DFT results

r²SCAN run on MnNi2Pd in No. 123 finished: energy relative to competing phases = 61 meV/atom, electronic density of states at the Fermi level N(EF) = 0.48 per eV per atom
r²SCAN run on Ce2Ru5Si4 in No. 69 finished: highest magnetic moment on any atom = 0.86 μB, magnetic polarization J = 0.11 T, Fermi-level spin polarization magnitude = 70 %, energy change from FM to the most stable non-FM ordering = 6 meV per magnetic atom
r2SCAN+rVV10 run on Cu2HgCl4 in I-42m finished: volume = 22.9 Å^3/atom
r²SCAN run on CaFe2ZrO6 in C2/c finished: formation energy from the elements = -2.62 eV per atom
r2SCAN+rVV10 run on cubic perovskite RbCaBr3 finished: formation energy from the elements = -2.18 eV per atom
r²SCAN run on CdSO4 in No. 180 finished: mass density = 4.10 g/cc, energy relative to competing phases = 23 meV/atom, cohesive energy = 4.08 eV per atom; vs experimental value: CdSO4 (orthorhombic, Pmn21): density 4.691 g/cm³
r²SCAN run on Cs2GeSe4 in No. 12 finished: mass density = 4.16 g/cc, energy relative to competing phases = -19 meV/atom, cohesive energy = 3.13 eV per atom; vs experimental value: Cs2GeSe4 (monoclinic): density 4.34 g/cm³ (single crystal, calculated from X-ray cell)
GGA-PBEsol run on Rb2TaSbO6 in No. 12 finished: mass density = 5.71 g/cc